Relaxed structures from a DFT study of CH3 adsorbed on Si-terminated tetragonal MoSi2(112) precovered with 16.9 Si per nm²

They can include metastable forms and reference structures, such as a clean host or a free molecule. Learned potentials proposed many of the starting structures, and made any amorphous part.

A slab (CH3Mo24Si81), relaxed in rev-vdW-DF2 with the first 48 atoms held:
109
Lattice="12.8556 0 0 -3.222 9.6417 0 0 0 27.5" pbc="T T F"
Si 3.178 3.18 6
Si 9.606 3.18 6
Si -0.039 6.394 6
Si 6.389 6.394 6
Si 3.172 9.608 6
Si 9.6 9.608 6
Si 5.609 2.397 6.673
Si 12.036 2.397 6.673
Si 2.392 5.611 6.673
Si 8.82 5.611 6.673
Si -0.825 8.825 6.673
Si 5.603 8.825 6.673
Mo 1.581 1.583 7.321
Mo 8.009 1.583 7.321
Mo 4.793 4.797 7.321
Mo 11.22 4.797 7.321
Mo 1.576 8.011 7.321
Mo 8.004 8.011 7.321
Si 3.982 0.769 7.968
Si 10.41 0.769 7.968
Si 0.765 3.983 7.968
Si 7.193 3.983 7.968
Si 3.977 7.197 7.968
Si 10.404 7.197 7.968
Si 3.196 3.199 8.641
Si 9.624 3.199 8.641
Si -0.02 6.413 8.641
Si 6.407 6.413 8.641
Si 3.191 9.627 8.641
Si 9.619 9.627 8.641
Mo 5.597 2.385 9.289
Mo 12.024 2.385 9.289
Mo 2.38 5.599 9.289
Mo 8.808 5.599 9.289
Mo -0.836 8.813 9.289
Mo 5.591 8.813 9.289
Si 1.57 1.571 9.937
Si 7.997 1.571 9.937
Si 4.781 4.785 9.937
Si 11.209 4.785 9.937
Si 1.564 7.999 9.937
Si 7.992 7.999 9.937
Si 4 0.787 10.609
Si 10.428 0.787 10.609
Si 0.784 4.001 10.609
Si 7.212 4.001 10.609
Si 3.995 7.215 10.609
Si 10.423 7.215 10.609
Mo 3.181 3.184 11.29
Mo 9.599 3.179 11.285
Mo -0.012 6.389 11.3
Mo 6.416 6.425 11.295
Mo 3.162 9.629 11.271
Mo 9.621 9.634 11.278
Si 5.572 2.412 11.892
Si 12.025 2.412 11.898
Si 2.377 5.605 11.92
Si -0.817 8.787 11.927
Si 5.596 8.826 11.926
Si 8.831 5.583 11.999
Si 1.632 7.978 12.495
Si 8.02 8.091 12.477
Si 1.6 1.595 12.568
Si 7.991 1.602 12.603
Si 4.779 4.826 12.607
Si 11.154 4.782 12.728
Mo 10.405 0.855 13.225
Mo 7.101 3.986 13.223
Mo -2.366 7.242 13.195
Mo 4.008 7.25 13.159
Mo 4.05 0.731 13.304
Mo 0.81 3.96 13.282
Si 6.697 6.417 13.794
Si 3.191 9.565 13.77
Si 9.526 9.586 13.83
Si 3.205 3.164 13.851
Si 9.44 3.199 13.868
Si 0.029 6.378 13.883
Si 11.63 2.931 14.537
Si 5.951 2.163 14.638
Si 2.903 5.397 14.554
Si -1.142 9.313 14.568
Si 5.38 9.45 14.679
Si 8.711 7.359 14.984
Si 1.219 8.287 14.986
Si 1.207 2.55 15.449
Si 5.987 4.665 15.494
Si 11.08 0.072 15.583
Si 5.199 6.964 15.589
Si -1.722 6.52 15.653
Si 3.44 1.627 15.76
Si 8.174 3.832 15.869
Si 0.481 4.902 15.979
Si 3.051 7.644 16.405
Si -0.706 8.455 16.719
Si -0.341 1.358 16.92
Si 6.861 2.109 16.877
Si 11.591 3.541 16.91
Si 4.704 3.279 17
Si 9.775 5.119 17.02
Si 2.596 5.336 16.961
Si 6.517 8.35 17.009
Si 4.437 9.544 16.952
Si 8.731 7.278 17.419
Si -2.603 9.089 18
C -2.309 9.215 19.865
H 1.638 0.376 20.068
H -1.901 8.271 20.256
H 9.612 9.443 20.399

A slab (CH3Mo24Si81), relaxed in rev-vdW-DF2 with the first 48 atoms held:
109
Lattice="12.8556 0 0 -3.222 9.6417 0 0 0 27.5" pbc="T T F"
Si 3.178 3.18 6
Si 9.606 3.18 6
Si -0.039 6.394 6
Si 6.389 6.394 6
Si 3.172 9.608 6
Si 9.6 9.608 6
Si 5.609 2.397 6.673
Si 12.036 2.397 6.673
Si 2.392 5.611 6.673
Si 8.82 5.611 6.673
Si -0.825 8.825 6.673
Si 5.603 8.825 6.673
Mo 1.581 1.583 7.321
Mo 8.009 1.583 7.321
Mo 4.793 4.797 7.321
Mo 11.22 4.797 7.321
Mo 1.576 8.011 7.321
Mo 8.004 8.011 7.321
Si 3.982 0.769 7.968
Si 10.41 0.769 7.968
Si 0.765 3.983 7.968
Si 7.193 3.983 7.968
Si 3.977 7.197 7.968
Si 10.404 7.197 7.968
Si 3.196 3.199 8.641
Si 9.624 3.199 8.641
Si -0.02 6.413 8.641
Si 6.407 6.413 8.641
Si 3.191 9.627 8.641
Si 9.619 9.627 8.641
Mo 5.597 2.385 9.289
Mo 12.024 2.385 9.289
Mo 2.38 5.599 9.289
Mo 8.808 5.599 9.289
Mo -0.836 8.813 9.289
Mo 5.591 8.813 9.289
Si 1.57 1.571 9.937
Si 7.997 1.571 9.937
Si 4.781 4.785 9.937
Si 11.209 4.785 9.937
Si 1.564 7.999 9.937
Si 7.992 7.999 9.937
Si 4 0.787 10.609
Si 10.428 0.787 10.609
Si 0.784 4.001 10.609
Si 7.212 4.001 10.609
Si 3.995 7.215 10.609
Si 10.423 7.215 10.609
Mo 9.61 9.631 11.25
Mo 3.186 3.191 11.296
Mo 9.604 3.181 11.278
Mo -0.002 6.386 11.3
Mo 6.408 6.419 11.31
Mo 3.169 9.627 11.295
Si 5.57 2.412 11.894
Si 12.029 2.417 11.896
Si 2.379 5.605 11.938
Si -0.813 8.781 11.888
Si 5.594 8.818 11.915
Si 8.847 5.579 11.987
Si 1.628 7.975 12.535
Si 8.019 8.074 12.478
Si 1.576 1.595 12.57
Si 8.004 1.6 12.588
Si 4.793 4.832 12.637
Si 11.175 4.785 12.736
Mo 10.397 0.854 13.203
Mo 7.128 3.969 13.216
Mo -2.355 7.247 13.174
Mo 4.025 7.276 13.245
Mo 4.013 0.729 13.253
Mo 0.826 3.959 13.28
Si 9.488 3.196 13.842
Si 6.76 6.389 13.815
Si 3.128 9.569 13.848
Si 9.468 9.579 13.795
Si 3.227 3.13 13.855
Si 0.034 6.394 13.892
Si -1.217 9.341 14.421
Si 5.857 2.19 14.532
Si 11.67 2.926 14.557
Si 2.905 5.367 14.577
Si 5.443 9.35 14.606
Si 8.755 7.335 14.972
Si 1.043 8.4 15.071
Si 1.254 2.631 15.521
Si 6.055 4.581 15.51
Si 11.102 0.086 15.588
Si 5.318 6.836 15.638
Si -1.68 6.601 15.662
Si 3.402 1.474 15.788
Si 8.269 3.83 15.834
Si 0.5 4.967 16.002
Si 3.091 7.664 16.028
Si -0.864 8.726 16.643
Si 5.109 2.818 16.808
Si 4.515 9.514 16.811
Si -0.284 1.348 16.945
Si 11.618 3.544 16.916
Si 9.823 5.177 16.995
Si 2.627 5.449 16.958
Si 6.568 8.311 17.018
Si 7.331 2.137 17.283
Si 8.851 7.38 17.4
Si -2.568 9.182 18.294
C 7.92 2.582 19.031
H 9.003 2.407 19.132
H 7.712 3.641 19.251
H 7.393 1.962 19.771
